DFT results

HSE06-D3(BJ)//r2SCAN+rVV10 predicts that the reaction Ru(EtCp)2 → Ru(EtCp)* + EtCp* (Ru(EtCp)2 = bis(ethylcyclopentadienyl)ruthenium) on aminated (001) surface of monoclinic HfO2 with bridging NH2 and OH densities of 3.8 and 3.8 nm⁻², respectively (slab cell with a surface area of 1.06 nm²) (remark: r2SCAN+rVV10 missed its lab check on barriers; a lower path may exist; crowded by its periodic images; the slab has a lower form) has an activation barrier (from the adsorbed state) of 3.33 eV and a transition-state energy (relative to the separated reactants) of 2.13 eV. HSE06-D3(BJ)//r2SCAN+rVV10 predicts that the reaction RuO4 → RuO4 (which only trades O with the surface, and is left with no bond to it) on α-cristobalite SiO2(101) surface with 4.9 Cl atoms per nm² (slab cell with a surface area of 1.63 nm²) (remark: r2SCAN+rVV10 missed its lab check on barriers; its electronic state is in doubt) has an activation barrier (from the adsorbed state) of 2.91 eV and a transition-state energy (relative to the separated reactants) of 2.47 eV. rev-vdW-DF2//r2SCAN+rVV10 gives the reaction Ru(tmm)(CO)3 → Ru(tmm)(CO)2* + CO* (Ru(tmm)(CO)3 = tricarbonyl(trimethylenemethane)ruthenium) at a full inhibitor layer of diethyl disulfide (bound by Et2S2 → 2 C2H5S*; 2.8 per nm²) on clean TiN(100) (slab cell with a surface area of 1.78 nm²) (remark: not checked against measurements; its electronic state is in doubt) an activation barrier (from the adsorbed state) of 2.51 eV. r2SCAN+rVV10 predicts that the reaction MoCl5 → MoCl4(Cl)* + Cl* (in which the surface's Si-Cl bond parts, with what it took from the surface in brackets) on 2×1-reconstructed Si(100) with both atoms of each dimer terminated by one Cl apiece (slab cell with a surface area of 1.18 nm²) (remark: this method missed its lab check on barriers) has an activation barrier (from the adsorbed state) of 0.80 eV and a transition-state energy (relative to the separated reactants) of 0.41 eV.